Within transition-state theory on r²SCAN+rVV10, the reaction O-H* + GeCl4 → O-GeCl3* + HCl on dried a-SiO2 with strained, exposed Si sites and 1.4 free OH/nm² (1.45 nm² periodic slab, gas held at 10 Pa) (remark: this method missed its lab check on sticking probabilities; one patch of a glass that a learned potential made; the slab has a lower form) is found to have a lg(r_net / s⁻¹) per site, competing pathways excluded, T = 150 °C of -6.4, a lg(r_net / s⁻¹) per site, competing pathways excluded, T = 250 °C of -5.3, a lg(r_net / s⁻¹) per site, competing pathways excluded, T = 350 °C of -4.5 and a lg(r_net / s⁻¹) per site, competing pathways excluded, T = 450 °C of -3.9.